Computed values

At the r2SCAN ΔSCF level, a Ge substitutional on Si paired with an O self-interstitial in low quartz (O2Si) (charge 0, atom: O with 1 O at 1.48 Å and 1 Ge at 1.77 Å, bonded to the defect's own O) (remark: such values missed their lab check) shows a core-level O 1s binding-energy shift (relative to the perfect crystal) of 0.82 eV, an initial-state part of the O 1s shift (relative to the perfect crystal) of 1.68 eV and a final-state (screening) part of the O 1s shift (relative to the perfect crystal) of -0.86 eV.

According to r2SCAN, non-ferroelectric orthorhombic HfO2 with Pbcn symmetry (clamped to the polar phase's (001) plane at -3% biaxial strain, in its own lowest orientation) (remark: not checked against measurements) has a shortest edge of the pseudocubic cell of 4.879 Å, a middle edge of the pseudocubic cell of 5.089 Å and a longest edge of the pseudocubic cell of 5.816 Å.

According to r2SCAN, H_i in amorphous InGaZnO4 generated with a cooling rate of 270 K/ps (charge -1, with H bonded to Zn at 1.70 Å, In at 1.78 Å, and 2.50 Å from the nearest O) (remark: a learned potential made the glass; this method's wavenumbers just missed their lab check) has a highest harmonic wavenumber of H of 1777 cm-1 and a Bader charge of H of -0.42 e.

According to HISS, an As_2O≡Ga• centre near the interface of Al2O3 on cation-terminated In0.5Ga0.5As(001) (0.5 Å into the In0.5Ga0.5As from interface 2, the lower cation-terminated (001) face of In0.5Ga0.5As against Al2O3, total charge 0, reaction: Ga-H → bare Ga + H in a nearby bond) (remark: one path at one site in one model; the bonds that change differ from those named; the products have a lower arrangement; not checked against measurements) has a reverse barrier of 0.41 eV and a reaction energy (final less initial state) of 0.98 eV.

According to HSE06, La3Sb5Ti (P63/mcm) (r2SCAN structure) (remark: without dispersion, so weakly bound layers or chains may lie too far apart) has a ballistic conductance per area (across the (0001) plane) of 0.300 ×10¹⁵ S/m², a ballistic conductance per area (across the (10-10) plane) of 0.154 ×10¹⁵ S/m², a ballistic conductance per area (across the (11-20) plane) of 0.156 ×10¹⁵ S/m² and a ballistic conductance per area (across the (10-11) plane) of 0.276 ×10¹⁵ S/m².

According to optB88-vdW//rev-vdW-DF2, Al(acac) adsorbed on Mo(111) (acac: acetylacetonate) (remark: the same calculation in rev-vdW-DF2 missed its lab check) has a formation energy (against Al(s), CH4(g), H2O(g) and H2(g)) of 0.85 eV.

According to HSE06, N_O in amorphous In-Ga-Zn-O (In:Ga:Zn = 2:1:1) (mean over sites) (remark: a learned potential made the glass; not checked against measurements, and a related check on crystals missed; a single hole may be bound too weakly) has an effective correlation energy U of -0.09 eV.

At the B2GP-PLYP-D3(BJ)//ωB97X-D3(BJ) level, the gas-phase dissociative ionization e⁻ + MoCl2(NH2) → MoCl2⁺ + NH2 + 2 e⁻ (remark: not checked against measurements) shows a thermochemical threshold energy at 0 K of 12.26 eV.

At the PBEsol level, wurtzite AlN alloyed with Sc at 4.17% of the cation sites (stress-free, one quasi-random Al46Sc2N48 cell, uniform polarization reversal through the layered hexagonal structure) shows a spontaneous polarization (half the charge switched along c) of 131.3 μC/cm².

According to r2SCAN+rVV10, wurtzite ZnO alloyed with Mg at 33.3% of the cation sites ((0001) film at 0% biaxial strain, one quasi-random Zn32Mg16O48 cell, uniform polarization reversal through the layered hexagonal structure) has a volume per cation site (at the transition state) of 21.25 Å³, a c/a ratio (at the transition state) of 1.445 and a theoretical band gap (at the transition state) of 2.37 eV.

According to HSE06 ΔSCF on r2SCAN+rVV10 geometries, a surface Al atom (bonded to 4 O, and to Cl of the adsorbate; 1.5 Å below the adsorbate-free surface's top heavy atom) beside reacted HCl (split into Cl (on Al) and H (on O)) on amorphous Al2O3 with 7.2 OH per nm² (coverage 0.90 per nm²) (remark: its lab check passed, but had no case like this; one small patch, and a learned potential made the glass; the surface is metastable, as it has a lower form; other products may be lower) has a core-level Al 2p3/2 binding-energy shift (relative to the substrate's own line) of 0.75 eV.

According to r2SCAN+rVV10, SiMe3(OMe) adsorbed on bare Rh(111) (coverage 1.01 per nm², intact) (remark: this method missed its lab check) has an adsorption energy (negative if bound) of -1.03 eV.

At the LDA level, a (001) superlattice of rutile TiO2 and HfO2 (1 and 1 cation planes in turn, stress-free, space group Cmm2, the ideal rutile cell's axes a ≤ b, single domain at 0 K and fixed strain) (remark: the same calculation in r2SCAN+rVV10 missed its lab check; the cell is polar, so this may be a frozen ferroelectric's response; undoped rutile TiO2 comes out much too soft) shows a mean static permittivity of 36.1, a static permittivity normal to the layers of 33.2, a static permittivity along a of 37.6, a static permittivity along b of 37.6 and a static permittivity along c of 33.2.

At the DD-PBE0 on HSE06 geometries level, a Fe substitutional on Ga paired with a Ga vacancy in GaN (charge -2, spin 3, about C1 symmetry, nucleus: Ga with 4 N at 1.92 to 1.96 Å, 5.54 Å from the atom with the most spin) shows a quadrupole coupling eQVzz/h of ⁶⁹Ga of 14.0 MHz and a net spin on the atom (in its Voronoi cell) of -0.005 electrons.

According to RPBE//r2SCAN+rVV10, the reaction Ru(EtCp)(NC4H4) → Ru(EtCp)* + NC4H4* (Ru(EtCp)(NC4H4) = (ethylcyclopentadienyl)(pyrrolyl)ruthenium) on clean C54-TiSi2(001) (1.57 nm² cell) (remark: r2SCAN+rVV10 missed its lab check on barriers; a higher saddle may lie on the way; the slab has a lower form) has a transition-state energy (relative to the separated reactants) of -1.72 eV.

At the rev-vdW-DF2 level, Bi_ad on free-standing ML GaSe (remark: not checked against measurements) shows a formation energy when neutral (from solid Bi) of 2.49 eV.